DFT results

When bismuth disulfide (C2/m) (under uniaxial strain of +0.8% in the [100] direction) is calculated with PBEsol, the theoretical minimum vertical band gap is 1.172 eV.

When rock-salt niobium(IV) carbide is calculated with r²SCAN, the electronic density of states near the Fermi level (within about 0.2 eV) is 0.356 states/eV per atom and the mean magnitude of the group velocity on the Fermi surface is 8.419 10⁵ m/s.

When InAl5N6 (R32) is calculated with revPBE, the theoretical minimum vertical band gap is 2.117 eV.

When Cu8O3S (P-42m) (+2% uniaxial strain along [110], other dimensions held) is calculated with PBEsol, the electron effective mass m* is 0.48 m_0.